First-principles data

compound & space group & case & theory & remark & result & experiment \\
\hline
Si$_{2}$C$_{3}$ & No. 8 & F dopant on a C site (FC) (site 6 of 6), 1 in every 30 substituted & r2SCAN & - & net μ$_{spin}$ per cell 1 μ_B; maximum local spin moment 0.369 μ_B & - \\
NiVGe & No. 11 & (001) surface plane, film 20.1 angstroms in thickness & LDA & doubtful: it includes the strain energy of another functional's geometry & surface energy per unit area 3.06 J/m² & - \\
Cu3AgSi2Se6 & P1 & - & PBEsol & - & cell volume per atom 21.3 Å3/atom & - \\
AuPd$_{3}$ & No. 139 & neutral Au on the Pd site (AuPd) (site 2 of 2), 32-atom supercell & MS-B86bl & - & D(E) averaged from about 0.4 eV below to about 0.4 eV above E$_{F}$ 1.386 states/eV per atom & - \\
WPd3Cu2 & P4/mmm & - & r2SCAN & - & cell volume per atom 13.8 Å3/atom & - \\
BaSbAs & No. 156 & (11-20) surface plane, film 7.2 angstroms in thickness & r2SCAN & - & calculated energy gap 0.00 eV & - \\
PbS (lead sulfide) & No. 11 & (010) surface plane, film 4.0 angstroms in thickness & HSE06 & - & IP 5.11 eV & PbS (Fm-3m): ionisation energy 5 eV (photoemission threshold) \\
ZnCdSi$_{2}$As$_{4}$ & No. 82 & - & sX-LDA & - & harmonic average of the effective mass of holes over crystal directions 0.227 m_e & - \\